Simulation summary

* Ca2VO3 in Immm, neutral vanadium monovacancy (v_V), 36-atom cell, from the pure elements: DFT-HSE06 (remark: doubtful: it includes the strain energy of another functional's geometry) formation energy 2.23 eV
* CuNi3Sn2Sb in Cm, neutral nickel on the tin site (Ni_Sn) (6-fold site), 35-atom cell, from the pure elements: DFT-r2SCAN formation energy 1.76 eV
* K2LaRuO6 in Fm-3m, neutral potassium monovacancy (V_K), 30-atom cell, from the pure elements: SevenNet-0 (machine-learned potential) formation energy 3.82 eV
* Ca2Au3InAl4 in P-4m2, neutral indium on the calcium site (In_Ca), 30-atom cell, from the pure elements: DFT-HSE06 (remark: doubtful: it includes the strain energy of another functional's geometry) formation energy 2.37 eV
* InGeGaTe3 in P3m1, neutral tellurium interstitial (Te_i), 24-atom cell, from the pure elements: BLYP (remark: doubtful: it includes the strain energy of another functional's geometry) formation energy 4.54 eV
* PdTl2F5 in P4/mmm, neutral palladium interstitial (Pd_i), 32-atom cell, from the pure elements: r²SCAN-L (remark: doubtful: it includes the strain energy of another functional's geometry) formation energy 0.92 eV
* WMn2Si in P4/mmm, neutral manganese on the silicon site (Mn_Si), 32-atom cell, from the pure elements: DFT-r2SCAN formation energy 0.78 eV
* Pt2GaSi in P21/m, neutral Ga interstitial, 32-atom cell, from the pure elements: AM05 (remark: doubtful: it includes the strain energy of another functional's geometry) formation energy 2.07 eV
* Sn4GeS4Se in Cm, neutral S vacancy (site 2 of 4), 30-atom cell, from the pure elements: DFT-HSE06 (remark: doubtful: it includes the strain energy of another functional's geometry) formation energy 1.62 eV
* Yb3Pd4 in R-3, neutral Pd vacancy (site 1 of 3), 28-atom cell, Pd-rich: DFT (LDA) (remark: doubtful: it includes the strain energy of another functional's geometry) formation energy 1.45 eV
* Ca2Cu4Zn3Al in P-4m2, neutral Al-on-Cu antisite (site 3 of 3), 30-atom cell, from the pure elements: DFT-HSE06 (remark: doubtful: it includes the strain energy of another functional's geometry) formation energy 0.19 eV
* Cd5ZnSe6 in P3m1, neutral selenium interstitial (Se_i), 36-atom cell, from the pure elements: OFR2 (remark: doubtful: it includes the strain energy of another functional's geometry) formation energy 0.74 eV
* La3Si2N3O4 in I-4m2, neutral copper interstitial (Cu_i), 60-atom cell, from the pure elements: SG4 formation energy 5.22 eV
* Ga2NP in Cm, neutral gallium on the phosphorus site (Ga_P) (site 2 of 2), 32-atom cell, from the pure elements: PET-MAD-S 1.6 (machine-learned potential) formation energy 2.46 eV
* ordered PtS1.25Te0.75 in Pm, neutral sulfur interstitial (S_i), 24-atom cell, from the pure elements: rVV10 formation energy 1.17 eV
* BaZnO2 in Cmcm, neutral lithium interstitial (Li_i), 32-atom cell, from the pure elements: DFT-HSE06 (remark: doubtful: it includes the strain energy of another functional's geometry) formation energy 1.93 eV